Computed values

[GGA-PBEsol] FeCo2Si [Fm-3m]: density ρ = 7.859 g/cm3, mean nearest-neighbor separation = 2.401 Å, lattice constant a = 5.546 Å, average Fe-site bond length (8 nearest neighbors) = 2.401 Å; vs expt.: a = 5.64 Å (298 K)
[PBE+D3(BJ)] NbCoS4 [P-6m2]: V/N = 17 A^3/atom
[MACE-MPA-0 (machine-learned potential)] SnGe [Pm], +1.12% shear strain between [010] and [001]: strain-induced change in total energy = 0.181 meV atom⁻¹, tangential stress = 0.180 GPa
[GGA-PBE] TaSbV2O10 [Pm] (remark: doubtful): CBM effective mass = 3.26 m0
[GGA-PBE] In2GaAlSb4 [Pmm2] (remark: doubtful): Debye temperature (elastic) = 203.2 K
[GGA-PBE] Zr2SrBaO6 [P4/mmm], -2.4% biaxial strain in the (110) plane (remark: doubtful): strain-induced change in total energy = 17.44 meV atom⁻¹
[PET-MAD-S 1.6 (machine-learned potential)] elpasolite (dipotassium sodium hexafluoroaluminate), -2% biaxial strain in the (111) plane: strain-induced change in total energy = 3.437 meV atom⁻¹, ⟨σ∥⟩ (tension positive) = -2.157 GPa
[GGA-PBE] InGa3P3As [P3m1]: V/N = 23 A^3/atom